Simulation summary

Formula; Space group; System; Theory; Remark; Result
Bi2Sb2S3Te3; -; neutral tellurium-site vacancy (V_Te) (site 2 of 3) in a sheet, 20-atom cell; optB88-vdW; doubtful; "net spin moment of the cell 0.198 μB; largest spin moment on one atom 0.060 μB"
TaN; P-6m2; (11-20) surface, 7.3 Å film; DFT-r2SCAN; doubtful: it includes the strain energy of another functional's geometry; surface energy 3.47 J/m2